Simulation summary

1. amorphous SiO2 with 4.1 F per nm², etch step (*O)SiF3 + *Si-F → *O-*Si + SiF4(g) (SiF4 leaving, with a neighbour's F; once the site has reacted with 2 HF), at the Si that starts bonded to F at 1.56, F at 1.57, F at 1.57 and O at 1.60 Å, whose 1.60 Å bond breaks, 1.45 nm² cell: r2SCAN+rVV10 (remark: one edge is a state of the slab's back; one patch of a glass that a learned potential made; one site of one small amorphous model; the surface is metastable, as it has a lower form) lowest unoccupied level of the slab (after the step, with any gaseous product gone, relative to vacuum) -2.38 eV